DFT results

Task: estimate the PET-OMat-S (machine-learned potential) result for Ag7Cu (R-3m) (-3% equibiaxial strain in (0001)).
Answer: strain energy E_s 16.46 meV atom⁻¹ and average in-plane stress (σ_xx + σ_yy)/2 (tensile > 0) -5.718 GPa

Q: What does DFT-HSE06 give for ScMnGe (Pnma) (remark: doubtful: it includes the strain energy of another functional's geometry)?
A: The formation energy is -0.54 eV per atom.

Q: What does PET-OMat-S (machine-learned potential) give for MgAg2SiSe4 (I-42m)?
A: The volume per atom is 25.8 Å³ per atom.

Q: What does EAM (force field) give for FePtCu2 (I-4m2)?
A: The Hill shear modulus is 43.14 GPa, the Young's modulus E in the Hill approximation is 118.5 GPa, the C11 is 185.2 GPa, the C12 is 121.8 GPa, the C13 is 154.1 GPa and the C33 is 183.7 GPa.

Task: estimate the DFT-HSE06 result for Mn4Pt4Ni (I4/mmm) (remark: not the ground state).
Answer: calculated E_g 0.00 eV

Task: estimate the LAK result for Y2Ag (P-62m).
Answer: density of states within about 0.2 eV of the Fermi energy 0.637 states/eV per atom

Q: What does DFT-r2SCAN give for Ti4C2TeSe (P-6m2)?
A: The volume per atom is 14.3 Å³ per atom.

Task: estimate the optPBE-vdW result for ZrGeO4 (Cm) (on the lattice of TiGeO4).
Answer: effective mass of electrons 0.66 m0

Q: What does PET-OMAD-S (machine-learned potential) give for AlW5 (C2/m) (remark: without LO-TO splitting)?
A: The highest optical phonon frequency at Γ is 322 cm^-1.

Task: estimate the DFT-HSE06 result for Sc2Co3In (P6_3/mmc).
Answer: density of states within about 0.4 eV of the Fermi energy 0.415 states/eV per atom, spin polarization near the Fermi level -18.62 % and maximum local spin moment 1.988 Bohr magnetons

Q: What does r2SCAN+D3(BJ)-ATM+SOC give for C12H24N2Te2 (P-1) (remark: doubtful)?
A: The hole eff. mass (directional harmonic avg.) is 4.847 m0.

Task: estimate the rev-vdW-DF2 result for ZrSe2O6 (P-3m1).
Answer: calculated direct gap E_g,dir 3.928 eV

Task: estimate the DFT-r2SCAN result for HfAlPd6 (P4/mmm).
Answer: ρ 11.55 g cm⁻³, average distance from each atom to its closest neighbor 2.744 angstrom, unit-cell parameter a 3.946 angstrom, lattice constant c 15.58 angstrom and average Al-site bond length (12 nearest neighbors) 2.758 angstrom

Q: What does MACE-MPA-0 (machine-learned potential) give for ScTaFeGe2 (C2/m) (on the lattice of ScZrFeGe2)?
A: The B_0 is 93 GPa.

Task: estimate the DFT-PBEsol result for MgZn3Hg2S6 (P1).
Answer: B_0 68 GPa

Q: What does DFT-HSE06 give for Hf3Mo2C2N3 (R3m) (at 7.5 GPa)?
A: The density of states within about 0.2 eV of the Fermi energy is 0.305 states/eV per atom.

Task: estimate the DFT-r2SCAN result for SrPdNiSi5 (Imm2) (on the lattice of SrPdNiGa5).
Answer: calculated E_g 0.00 eV

Task: estimate the DFT-r2SCAN result for HfTi3N2 (P4mm) (under uniaxial strain of +1.5% in the [001] direction).
Answer: unit-cell parameter a 3.114 angstrom, lattice constant c 8.120 angstrom, ρ 7.386 g cm⁻³, average distance from each atom to its closest neighbor 2.111 angstrom, smallest first-neighbour distance of titanium 2.029 angstrom and maximum distance from Ti to its first-shell neighbors 2.204 angstrom

Q: What does OFR2 give for Sb2OS2 (C2/m) (remark: doubtful: it includes the strain energy of another functional's geometry)?
A: The formation energy is -0.66 eV per atom.

Task: estimate the DFT (LDA) result for PbHfSe3 (Amm2).
Answer: volume per atom 27.5 Å³ per atom

Q: What does DFT-r2SCAN give for InAl2N2Sb (Cm)?
A: The formation energy is -0.52 eV per atom.

Task: estimate the DFT-r2SCAN result for Ni5Sn2 (P4/mmm).
Answer: B_0 157 GPa

Task: estimate the r2SCAN+rVV10 result for YPd2Ge2 (P4/nmm).
Answer: formation energy -0.82 eV per atom

Q: What does DFT-r2SCAN give for Sr2LuSbO6 (C2/m)?
A: The volume per atom is 13.8 Å³ per atom.